Computed values

compound & space group & case & theory & result \\
\hline
K2HF & R-3m & - & HSE06 hybrid DFT & formation energy -1.50 eV/atom \\
MnRuNiGa & F-43m, #216 & - & PBEsol+DMFT & maximum long-time d-shell magnetic moment in the paramagnetic phase 3.442 μB; highest instantaneous on-site magnetic moment of the d electrons 3.632 μB \\
Ba2H3I & P-3m1, #164 & neutral interstitial F (F(i)), 24-atom cell & optB88-vdW & total magnetization of the cell 0.966 μB; largest single-site spin moment (m_max) 0.444 μB \\
HfTiGe2O8 & Imm2, #44 & neutral Ti antisite on the Ge site (Ti(Ge)) (site 2 of 2), 24-atom cell, from the pure elements & r2SCAN+D3(BJ) & defect formation enthalpy ΔHf -4.76 eV \\
Ti4Pt4Ge3Si & Cm, #8 & neutral Pt antisite on the Ge site (Pt(Ge)) (site 1 of 3), 36-atom cell & HSE06 hybrid DFT & computed ε(lowest unoccupied) − ε(highest occupied) 0.000 eV; largest single-site spin moment (m_max) 0.270 μB \\
Pd3Pt3Pb14 & R3m & - & PET-OMAD-S (machine-learned potential) & bulk elastic modulus 67 GPa \\
Ta2CrRu & Fm-3m, #225 & Au dopant on a Ru site (Au(Ru)), 1 in 8 & r2SCAN+rVV10 & substitution energy 2.31 eV \\
(101)-oriented B11 TiAg surface & P4/nmm, #129 & 5.4 Å film & DFT (PBEsol) & specific surface energy 1.79 J m⁻² \\